Computed values

With rev-vdW-DF2, we obtain for sub-surface interstitial oxygen below tetragonal MoSi2(110) with Mo/Si termination (O coverage 5.6 atoms/nm² (3 per cell), most weakly bound atom at its most stable subsurface site within 2.15 Å of the surface, the rest staying adsorbed) (remark: metastable, as a structure with another adatom moved lies lower) a signed vertical distance of O above the clean slab's top atoms of -0.52 angstrom, a distance from the oxygen atom to its nearest silicon neighbor of 1.74 angstrom, a distance from the oxygen atom to its nearest molybdenum neighbor of 2.11 angstrom, a distance between O and its nearest O neighbour in the adsorbed layer of 2.38 angstrom and an O Bader charge of -1.34 e.

With rev-vdW-DF2, we obtain for an adsorbed O atom on NiSi(010) with mixed Ni–Si termination (axes b < a < c, the most weakly bound atom of an adsorbed layer of 5.2 O atoms/nm² (3 per cell), with the others left on the surface, most stable site) a signed vertical distance of O above the clean slab's top atoms of 0.91 angstrom, a distance from the oxygen atom to its nearest silicon neighbor of 1.73 angstrom, a distance between O and its nearest O neighbour in the adsorbed layer of 2.69 angstrom and an O Bader charge of -1.53 e.

Calculations on O at a subsurface interstitial site of Rh(111) (O coverage 14.2 atoms/nm² (8 per cell), most weakly bound atom at its most stable subsurface site within 2.15 Å of the surface, the rest staying adsorbed) with rev-vdW-DF2 yield a signed vertical distance of O above the clean slab's top atoms of -0.57 angstrom, a distance from the oxygen atom to its nearest rhodium neighbor of 1.88 angstrom, a distance between O and its nearest O neighbour in the adsorbed layer of 2.57 angstrom and an O Bader charge of -0.87 e.

Calculations on atomic O on the Ru(10-11) surface (the most weakly bound atom of an adsorbed layer of 4.5 O atoms/nm² (3 per cell), with the others left on the surface, most stable site) with rev-vdW-DF2 yield a signed vertical distance of O above the clean slab's top atoms of 1.16 angstrom, a distance from the oxygen atom to its nearest ruthenium neighbor of 2.00 angstrom, a distance between O and its nearest O neighbour in the adsorbed layer of 4.14 angstrom and an O Bader charge of -0.80 e.

With rev-vdW-DF2, we obtain for subsurface oxygen occupying an interstitial position in Sc-terminated ScSi(010) (axes c < a < b, 1.7 O atoms/nm², most stable site within 2.15 Å below the surface) (remark: run without spin, though it may be magnetic) a signed vertical distance of O above the clean slab's top atoms of -2.14 angstrom, a distance from the oxygen atom to its nearest silicon neighbor of 1.72 angstrom, a distance from the oxygen atom to its nearest scandium neighbor of 2.09 angstrom and an O Bader charge of -1.55 e.

With rev-vdW-DF2, we obtain for O at a subsurface interstitial site of W(110) (O adlayer at 5.3 at./nm² (3 at./cell), most weakly held atom buried at its energetically preferred site 2.15–4.3 Å down, rest of the layer still on the surface) (remark: not fully relaxed) a signed vertical distance of O above the clean slab's top atoms of -3.71 angstrom, a distance from the oxygen atom to its nearest tungsten neighbor of 1.97 angstrom, a distance between O and its nearest O neighbour in the adsorbed layer of 5.73 angstrom and an O Bader charge of -1.24 e.

Calculations on the transition state for O diffusion into Si-terminated Mo3Si(110) (10.3 O/nm² (7/cell), weakest-bound adatom, surface ↔ subsurface (≤ 2.15 Å deep), most stable site of each, rest on the surface) with rev-vdW-DF2 yield a signed vertical distance of O above the clean slab's top atoms of -0.62 angstrom, a distance from the oxygen atom to its nearest molybdenum neighbor of 1.93 angstrom, a distance between O and its nearest O neighbour in the adsorbed layer of 2.57 angstrom and an O Bader charge of -1.12 e.